DFT results

With DFT-r2SCAN, we obtain for CuMnS2Tl (space group #119) a magnetic moment per atom of 0.00 μ_B/atom. Calculations on CdHgSeTe (space group #160) with r²SCAN+rVV10 yield a calculated energy band gap of 0.00 eV. With r²SCAN+rVV10, we obtain for AgAlMg2Te4 (space group #82) a calculated density of 4.53 g/cm3, an energy above the convex hull of competing phases of 13 meV atom⁻¹ and a cohesion energy of 3.27 eV/atom. Calculations on ScAsS (space group Pnma) with DFT-r2SCAN yield a magnetic moment per atom of 0.00 μ_B/atom. With DFT-r2SCAN, we obtain for TaNb2Mo2 (space group I4/mmm) a volume per atom of 16.9 Å³/atom. Calculations on Cu2Ga2Se3S (space group C2) (temperature: 300, mass of: Cu, mass: 107.9) with Boltzmann equation in r²SCAN, with Cu's mass set to 107.9 yield a relative coherence contribution to the lattice thermal conductivity at 300 K (BTE, r2SCAN, one element's mass changed) of 1.76 %, a relative weight of four-phonon processes in the scattering of heat-conducting phonons at 300 K after changing the mass of one atomic species (r2SCAN Boltzmann transport) of 11.1 %, a κ-weighted median phonon MFP at 300 K with mass substitution on one element (Boltzmann transport, r2SCAN meta-GGA) of 197.4 nm, a lattice thermal conductivity along the a axis at 300 K from the Boltzmann transport equation in r2SCAN with the atomic mass of one element changed of 4.95 W m⁻¹ K⁻¹, a b-axis lattice thermal conductivity at 300 K (BTE, r2SCAN) with the atomic mass of one element changed of 4.59 W m⁻¹ K⁻¹ and a r²SCAN Boltzmann transport lattice thermal conductivity κ_lat along c at 300 K with an artificial mass for one element of 4.59 W m⁻¹ K⁻¹. Calculations on AlLa3Si2 (space group #62) with r²SCAN+rVV10 (remark: the magnetic order is undecided) yield a magnetic moment per atom of 0.00 μ_B/atom. With DFT-r2SCAN, we obtain for In3Th (space group #221) an incompressibility of 72 GPa. Calculations on H4S5Sr3 (space group #5) with DFT-HSE06 yield a calculated minimum vertical gap between the valence and conduction bands of 4.64 eV and a calculated Eg (with SOC) of 4.57 eV. With DFT-HSE06, we obtain for Cu2In2MgS5 (space group #20) a calculated energy band gap of 1.57 eV. Calculations on S2Sc3Se2(201) (space group #12) with r²SCAN+rVV10 yield an E_surf of 0.67 J/m². Calculations on Th3AsN3 (space group R-3) with a fit to the RPA's screening (on r²SCAN's bands) yield an inverse screening radius of 1.30 Å⁻¹. With DFT-r2SCAN, we obtain for B4Nb3 (space group #71) a r2SCAN resistivity of a square wire of width 8 nm at 300 K, including any spin-orbit correction of 18.7 μΩ cm, a Drude momentum relaxation time of electrons at 300 K in r2SCAN, with any spin-orbit coupling correction included of 14.7 fs, a phonon-limited resistivity at 77 K from the Ziman formula (r2SCAN, including any spin-orbit correction) of 0.65 μΩ cm, an unscreened free-carrier plasma energy (r2SCAN meta-GGA, any SOC correction included) of 5.83 eV, a phonon-limited TCR at 300 K (r2SCAN, including any SOC correction) of 0.461 % per K and a ρ_max/ρ_min over crystal directions of 1.43. Calculations on Cr2Ru (space group I4/mmm) with r²SCAN, with independent particles yield an extinction coefficient κ of the film at a wavelength of 193 nm of 2.67, an optical constant n of the film at a wavelength of 193 nm of 0.96 and a thickness for OD 3 at 193 nm of 42 nm. Calculations on BaO6Te2 (space group #63) (temperature: 300) with DFT-HSE06 yield a HSE06 BTE lattice thermal conductivity κL in the best-conducting direction at 300 K of 2.16 W m⁻¹ K⁻¹, an average isotopically pure lattice thermal conductivity at 300 K (BTE, HSE06) of 1.49 W m⁻¹ K⁻¹, a Γ_4ph/Γ_total of heat-carrying modes (300 K, BTE, HSE06) of 18.0 %, a phonon MFP at 50% of cumulative κL at 300 K from the HSE06 Boltzmann transport equation of 1.6 nm, a lattice contribution to the a-axis thermal conductivity at 300 K (HSE06 + BTE) of 2.16 W m⁻¹ K⁻¹ and a κL along b at 300 K (BTE, HSE06) of 0.41 W m⁻¹ K⁻¹. With r²SCAN+rVV10, we obtain for As4Ga2Sr3 (space group #15) a lattice thermal conductivity κa at 300 K from r2SCAN BTE calculations of 1.84 W m⁻¹ K⁻¹, a κL along b at 300 K (r2SCAN, phonon BTE) of 2.00 W m⁻¹ K⁻¹, a c-axis lattice thermal conductivity at 300 K from the Boltzmann transport equation with r2SCAN of 1.57 W m⁻¹ K⁻¹, a mean free path above which phonons carry half of the heat at 300 K (Boltzmann transport, r²SCAN) of 32.5 nm, an average LTC at 300 K excluding isotope scattering, from r2SCAN Boltzmann transport calculations of 1.81 W m⁻¹ K⁻¹ and a 4ph scattering rate Γ_4ph normalised by the total rate for heat-carrying modes at 300 K (BTE with r2SCAN force constants) of 7.8 %.